{"formula": "H-transfer step from adsorbed SiHCl3 to the Ru(0001) surface, SiHCl3* → SiCl3* + H*", "xc": "r2SCAN+rVV10//rev-vdW-DF2", "remark": "not checked against measurements", "surface reaction energy ΔE, each adsorbate in its own cell [eV]": -2.19}